Simulation summary

Task: estimate the r2SCAN+rVV10 result for BaGeS2 (Pmc21).
Answer: quadrupole coupling size (Ge) 79.0 MHz and highest NQR line (Ge) 13.2 MHz

Q: What does r²SCAN give for CaHfAu2 (P4/mmm)?
A: The resistivity times mean free path along worst axis is 28.3 ×10⁻¹⁶ Ω m².

Task: estimate the r2SCAN+rVV10 result for C12H12CdI2N2 (C2/c).
Answer: field gradient Vzz (I) -22.7 ×10²¹ V/m², field gradient's asymmetry (I) 0.90, quadrupole coupling size (I) 378 MHz and highest NQR line (I) 102 MHz

Task: estimate the r²SCAN result for Co4Ga3Sn (R-3m, rhombohedral).
Answer: nearest neighbours (Co–Ga) 2.45 Å and nearest neighbours (Co–Sn) 2.57 Å

Task: estimate the r²SCAN result for K2TiH2F8 (P2_1/c, monoclinic).
Answer: volume 13.9 Å³/atom

Task: estimate the r²SCAN result for Cu3CoCr8Se16 (P-4m2, tetragonal).
Answer: mean Bader charge (Cu) 0.50 e, mean Bader charge (Co) 0.81 e, mean Bader charge (Cr) 1.24 e and mean Bader charge (Se) -0.77 e

Q: What does r2SCAN+rVV10 give for NaTl3Pu2Se6 (C2/m)?
A: The energy above hull is 7 meV/atom, the cohesive energy is 3.83 eV/atom, the density is 7.68 g/cm³ and the formation energy with spin-orbit coupling is -1.154 eV/atom.

Task: estimate the r2SCAN+U result for BaTb2Mn2O7 (C2/m, monoclinic).
Answer: electrons per atom (filled shells, Ba 5p) 5.9, band centre from the Fermi level (filled shells, Ba 5p) -12.16 eV, electrons per atom (filled shells, Tb 5d) 1.2, band centre from the Fermi level (filled shells, Tb 5d) -4.39 eV, electrons per atom (filled shells, Mn 3d) 4.9 and band centre from the Fermi level (filled shells, Mn 3d) -4.40 eV

Q: What does r2SCAN shifted to the HSE06 gap give for Sr3Lu4O9 (R32, rhombohedral)?
A: The refractive index at long wavelengths is 1.89, the electronic permittivity is 3.59, the refractive index at 589 nm is 1.93, the birefringence at long wavelengths is 0.019, the birefringence at 589 nm is 0.023 and the Abbe number is 41.

Q: What does r²SCAN give for CuCrHfS4 (P2_1/m, monoclinic)?
A: The band centre from the Fermi level (filled shells, S 3p) is -3.81 eV.

Q: What does r2SCAN + SOC give for β-CuI (P-3m1, trigonal)?
A: The valence spin splitting is 0.00 meV, the valence spin splitting coefficient α is 0.00 eV Å, the conduction spin splitting is 0.00 meV and the conduction spin splitting coefficient α is 0.00 eV Å.

Q: What does r²SCAN give for Mg4RuPtSi2 (P-6m2, hexagonal)?
A: The mean Bader basin volume (Mg) is 6.4 Å³, the mean Bader basin volume (Ru) is 35.4 Å³, the mean Bader basin volume (Pt) is 35.2 Å³ and the mean Bader basin volume (Si) is 19.5 Å³.

Task: estimate the r²SCAN result for La2O2Se (P-3m1, trigonal).
Answer: elastic constant (C11) 155 GPa, elastic constant (C12) 68.2 GPa, elastic constant (C13) 66.4 GPa, elastic constant (C33) 166 GPa, elastic constant (C44) 60.6 GPa and elastic constant (C14) -5.2 GPa

Task: estimate the r²SCAN result for MoCrRh6 (P4/mmm).
Answer: mean Bader charge (Mo) 1.04 e, mean Bader charge (Cr) 1.02 e and mean Bader charge (Rh) -0.34 e

Q: What does r2SCAN+rVV10 give for CuMn5Te8 (F-43m, cubic)?
A: The mean Bader basin volume (Cu) is 17.2 Å³, the mean Bader basin volume (Mn) is 13.6 Å³ and the mean Bader basin volume (Te) is 35.8 Å³.

Q: What does HSE06 give for K3GdCl6 (P2_1/c, monoclinic)?
A: The calculated band gap is 6.61 eV.

Q: What does r2SCAN+rVV10 give for HgI2Cl (P1, triclinic)?
A: The distance to the next valence band is 0.10 eV.

Task: estimate the r²SCAN result for Ca2FeNi3Ge4 (P-4m2, tetragonal).
Answer: electrons per atom (filled shells, Fe 3d) 6.7, band centre from the Fermi level (filled shells, Fe 3d) -2.74 eV, electrons per atom (filled shells, Ni 3d) 8.9, band centre from the Fermi level (filled shells, Ni 3d) -2.03 eV, electrons per atom (filled shells, Ge 4s) 1.5 and band centre from the Fermi level (filled shells, Ge 4s) -8.92 eV

Q: What does r²SCAN give for La11Co5In (C2/m)?
A: The magnetisation is 0.005 T and the spin polarisation at Fermi level is 0.0 %.

Q: What does r²SCAN give for GaPO3Se (P1, triclinic)?
A: The r2SCAN gap without the coupling is 3.50 eV.

Q: What does r2SCAN+rVV10 shifted to the HSE06 gap give for CsRb2AlAs2 (Ibam, orthorhombic)?
A: The refractive index at long wavelengths is 2.55, the electronic permittivity is 6.51, the refractive index at 589 nm is 2.91, the birefringence at long wavelengths is 0.186, the birefringence at 589 nm is 0.551 and the onset of direct absorption at 1 per μm is 1.41 eV.

Q: What does r²SCAN give for Ta3Fe8In (P3m1, trigonal)?
A: The bulk modulus is 175 GPa.

Task: estimate the r2SCAN+rVV10 result for Na2InPuTe4 (P2/m, monoclinic).
Answer: states at the Fermi level per eV per atom of its element (In 5s) 0.17, states at the Fermi level per eV per atom of its element (In 5p) 0.008, states at the Fermi level per eV per atom of its element (Pu 6d) 0.083, states at the Fermi level per eV per atom of its element (Pu 5f) 0.19, states at the Fermi level per eV per atom of its element (Te 5s) 0.003 and states at the Fermi level per eV per atom of its element (Te 5p) 0.12

Task: estimate the r²SCAN result for Rb2In4O7 (P-31m, trigonal).
Answer: formation energy -1.77 eV/atom